formula  space group  system  theory  remark  result
Cr_Mo–V_S complex in free-standing monolayer 2H-MoS₂  -  -  r2SCAN+rVV10  a lower bound, as the guest's own compounds aren't counted; not checked against measurements  energy of formation when neutral, molybdenum-rich, taking chromium from its bcc crystal 2.42 eV; energy of formation when neutral, sulfur-rich, taking chromium from its bcc crystal 1.04 eV
dissociation of adsorbed SiF₂I into SiF₂* and I* on Si-terminated CoSi₂(111)  -  -  RPBE//rev-vdW-DF2  -  activation barrier relative to the adsorbed reactant 0.10 eV
reduced-density amorphous InGaZnO₄ (ρ = 5.24 g cm⁻³)  -  24 In atoms, defect-free, quenched sample 4  HSE06 on r2SCAN geometries  such values missed their lab check, which had only other elements; a learned potential made the glass  mean absolute ¹¹⁵In NQCC (C_Q) over all In nuclei 234 MHz; magnitude of the ¹¹⁵In quadrupole coupling constant C_Q averaged over the 18 atoms with 5 O nearest neighbors 223 MHz; magnitude of the ¹¹⁵In quadrupole coupling constant C_Q averaged over the 4 atoms with 6 O nearest neighbors 233 MHz
cleavage of CH₂CHCHNC* into CH₂CHCH* and CN* on δ-Ni₂Si(100) terminated by Ni (axis convention b < a < c)  -  -  r2SCAN+rVV10//rev-vdW-DF2  the same calculation in rev-vdW-DF2 missed its lab check  activation barrier relative to the adsorbed reactant 0.98 eV
Ni₃Si  #221  B bound to the Si vacancy  r2SCAN+rVV10 on rescaled r2SCAN geometries  not checked against measurements  log₁₀(N_vac/N_host) for a trapped B fraction of 0.5 at T = 100 °C -35.4; log₁₀(N_vac/N_host) for a trapped B fraction of 0.5 at T = 400 °C -20.9; log₁₀(N_vac/N_host) for a trapped B fraction of 0.5 at T = 800 °C -14.2
interstitial N at the coincidence interface of B20 CoSi(001) with Ti(0001)  -  one solute atom per 1.15 nm², matched at 6:15 surface cells, rotated by 0°, Ti strained by 3.4% and -0.5%  GGA-PBEsol  the same calculation in r2SCAN missed its lab check; an idealized interface, with no sites tried inside the Ti; the partner has distorted; the interface was relaxed in a higher electronic state; the conductor would break within itself first  change in ideal work of separation per segregant atom, Rice-Wang thermodynamic model, segregant on the CoSi fracture surface (negative if embrittling) 2.81 eV
ZnTe  #216  hafnium on the zinc site (Hf_Zn)  r2SCAN+rVV10  -  Q_Bader(Hf), q = +2 1.82 e; Q_Bader(Hf), q = +1 1.59 e; Q_Bader(Hf), q = -1 1.46 e; Q_Bader(Hf), q = -2 1.51 e
reaction in which the F⁻ anion splits the Si–O bond of Si(OH)₃–OHf(OH)₃ (a cluster model of hafnium silicate) in water  -  3 further explicit waters, etchant at 1 mol/L, associative path  PBE0-D3(BJ)/SMD//B3LYP-D4  this method missed its lab check; the metal has fewer neighbors than in many solids, so may react far more easily than its film; the metal may hold too few waters; forms with a further bridge, which can be much lower, were left out  overall free-energy barrier ΔG‡ (25 °C, largest climb from the reactants or any earlier minimum) 71.0 kJ mol⁻¹; log10 of the per-bond transition state theory rate in s⁻¹ at 25 °C in 1 M etchant 0.4